First-principles data

crystal, space group, theory, result, experiment
Dy6NiCl10, P-1, r2SCAN+rVV10, volume per atom 26 Å³/atom, -
BaB₄O₆F₂, P2₁/c, r²SCAN, energy above the convex hull 0.0 meV per atom; crystal binding energy relative to isolated atoms 6.47 eV/atom; mass density 3.58 g cm⁻³, -
Rb₂KDyF₆, P2₁/c, r²SCAN, formation enthalpy -3.6 eV/atom, -
Na₂TlVBr₆, P1, r2SCAN+U+rVV10, magnitude of the V spin magnetic moment with spin-orbit coupling 1.87 μ_B; total spin magnetic moment with spin-orbit coupling 2.00 μB per formula unit, -
Cs₂BeVS₄, Fddd, r2SCAN+rVV10, mean Bader basin volume V_Bader of Cs 37.9 Å3; mean Bader basin volume V_Bader of Be 2.0 Å3; mean Bader basin volume V_Bader of V 10.2 Å3; mean Bader basin volume V_Bader of S 34.9 Å3, -
Cd₃In₂Cl₈, C2/m, r2SCAN+rVV10, barycentre of the filled part of the Cl 3p band referenced to the valence band edge Ev -2.68 eV, -
Mg3Zr3N, Fd-3m, r²SCAN, magnetic moment 0.1 μ_B/atom, -
Sr₅Sb₃, P6₃/mcm, r2SCAN+rVV10, NN Sr–Sb separation 3.26 angstrom, -
Ba₂Pt₄ZnGa₃, P4̄m2, r²SCAN, EFG tensor eigenvalue Vzz for Ba 1.60 ×10²¹ V/m²; (Vxx − Vyy)/Vzz at the Ba site 0.08; unsigned quadrupole coupling constant (QCC) of Ba 9.14 MHz; frequency of the uppermost Ba NQR line 4.57 MHz; EFG tensor eigenvalue Vzz for Zn 3.07 ×10²¹ V/m²; (Vxx − Vyy)/Vzz at the Zn site 0.00, -
Zr₂Ti₂GeSi, P4mm, r²SCAN, mean Bader basin volume V_Bader of Zr 16.2 Å3; mean Bader basin volume V_Bader of Ti 12.8 Å3; mean Bader basin volume V_Bader of Ge 25.0 Å3; mean Bader basin volume V_Bader of Si 24.8 Å3, -
K₆HgF₈, R3̄, r2SCAN with spin–orbit coupling, SOC-induced valence-band spin splitting 0.00 meV; valence-band spin-splitting coefficient α 0.00 eV Å; spin splitting of the conduction band 0.00 meV; conduction-band spin-splitting coefficient α 0.00 eV Å, -
La₂IrPt, P2₁/m, r²SCAN, NN La–Ir separation 2.95 angstrom; NN Ir–Pt separation 2.97 angstrom, -
Y(IO₃)₃, P2₁/c, r²SCAN, energy above the convex hull 0.0 meV per atom; crystal binding energy relative to isolated atoms 3.63 eV/atom; mass density 5.15 g cm⁻³; formation energy with SOC -1.043 eV/atom, Y(IO3)3 (phase not stated): density = 5.26 g/cm³ (calculated X-ray density)
Sc₆Cu₂Ga, Immm, r²SCAN, ⟨q_Bader⟩(Sc) 1.10 e; ⟨q_Bader⟩(Cu) -2.06 e; ⟨q_Bader⟩(Ga) -2.49 e, -
Ag₅Au₅Ga₂, C2/m, r²SCAN, NN Au–Ga separation 2.62 angstrom; closest Au–Au contact distance 2.70 angstrom; NN Ag–Au separation 2.81 angstrom, -
Ba₄CaCu₂Fe₄F₂₈, C2, r2SCAN+U, volume per atom 14 Å³/atom, -
CsK₂Mo₃F₁₂, R3̄m, r2SCAN+U, unsigned quadrupole coupling constant (QCC) of K 2.05 MHz; frequency of the uppermost K NQR line 1.03 MHz; EFG tensor eigenvalue Vzz for Mo -11.7 ×10²¹ V/m²; (Vxx − Vyy)/Vzz at the Mo site 0.09; unsigned quadrupole coupling constant (QCC) of Mo 6.24 MHz; frequency of the uppermost Mo NQR line 1.87 MHz, -
NaSrBO3, P21/c, r²SCAN, B/G ratio 1.99; longitudinal acoustic velocity 5.89 km s⁻¹; shear sound velocity 3.23 km s⁻¹; Debye sound velocity vD 3.60 km s⁻¹; characteristic Debye temperature Θ 467 K; minimum lattice thermal conductivity 1.3 W/(m K), -
CsAgZn₂Cl₆, C2/c, HSE06, computed band-gap energy 4.3 eV, -
LiV₂O₆H, C2/c, r2SCAN shifted to the HSE06 gap, long-wavelength limit of the optical refractive index n∞ 2.01; ion-clamped dielectric constant 4.06; index of refraction n for 589 nm light 2.08; Δn (long-wavelength limit) 0.120; birefringence Δn at 589 nm 0.124; Abbe value 20, -
C₄H₉NO₃, P2₁2₁2₁, r2SCAN+rVV10, NN H–O separation 0.99 angstrom; NN H–N separation 1.03 angstrom; NN C–H separation 1.09 angstrom; NN C–O separation 1.25 angstrom, -
VPtGe, P2₁/m, r2SCAN with spin–orbit coupling, MAE/V 0.48 MJ/m³; MAE 0.13 meV per magnetic atom, -
Tl₄CaMn₃F₁₂, Im3̄m, r2SCAN+U, 2p orbital population per F atom (occupied states) 5.7; barycentre of the filled part of the F 2p band referenced to the valence band edge Ev -4.13 eV, -
C₂H₉N₅O₇, P1̄, r2SCAN+rVV10, energy above the convex hull 591 meV per atom; crystal binding energy relative to isolated atoms 3.79 eV/atom; mass density 1.91 g cm⁻³, -
YMg₃Pt₂, Pmc2₁, r²SCAN, CIELAB lightness L* 83; CIELAB red-green coordinate a* -2; CIE 1976 b* coordinate 6; chroma (C*ab) 6, -
VFeRuAl, F-43m, r²SCAN, B/G ratio 1.70; longitudinal acoustic velocity 7.45 km s⁻¹; shear sound velocity 4.28 km s⁻¹; Debye sound velocity vD 4.75 km s⁻¹; characteristic Debye temperature Θ 612 K; minimum lattice thermal conductivity 1.7 W/(m K), -
Gd2Si2O7, P21/c, r2SCAN shifted to the HSE06 gap, optical absorption edge at 1 μm⁻¹ (direct transitions only) 6.70 eV; computed absorption threshold measured from the band-gap energy 0.21 eV; optical absorption edge at 10 μm⁻¹ (direct transitions only) 6.92 eV; absorption coefficient at 589 nm from direct transitions 0.00 per μm; ideal PCE at 0.5 μm absorber thickness (direct transitions only) 0.0 %, -
C₆H₁₆CdN₂O₁₁, C2/c, r2SCAN+rVV10, electron effective mass along the b axis 4.3 mₑ; electron effective mass me* along the a direction 8.4 mₑ, -
Hf₄Bi₂SbAs, P3̄m1, r²SCAN, ratio of absorption cross-section to particle volume for a small sphere suspended in water at wavelengths of 400 to 700 nm 12 μm²/μm³; ratio of absorption cross-section to particle volume for a small sphere suspended in water at wavelengths of 700 to 1350 nm 5.8 μm²/μm³, -
Sc₄O, Cmce, r²SCAN, mean Bader basin volume V_Bader of Sc 21.1 Å3; mean Bader basin volume V_Bader of O 12.4 Å3, -
KAg₃Se₂, C2/m, r²SCAN, energy above the convex hull 0.0 meV per atom; crystal binding energy relative to isolated atoms 2.93 eV/atom; mass density 5.96 g cm⁻³, -
TlNiRhCl₆, P312, r2SCAN+U+rVV10, separation of the two highest valence bands in the VBM spin channel 0.01 eV, -